Calculated properties

Q: What does DFT-PBEsol give for the Zr-Pt-Zn compound Zr4PtZn (Cmmm, orthorhombic)?
A: The electronic density of states near the Fermi level (within about 0.2 eV) is 0.724 states/eV per atom, the modulus of rigidity (Hill average) is 40.54 GPa, the polycrystalline Young's modulus (Hill) is 110.2 GPa, the isotropic Poisson ratio (VRH) is 0.359, the polycrystalline longitudinal elastic wave velocity v_l is 4.571 km s⁻¹ and the polycrystalline transverse sound velocity is 2.144 km s⁻¹.

Task: estimate the r2SCAN+rVV10 result for the nickel zinc silicide Ni3Zn3Si (R-3m, rhombohedral) (remark: doubtful).
Answer: electronic density of states near the Fermi level (within about 0.2 eV) 0.468 states/eV per atom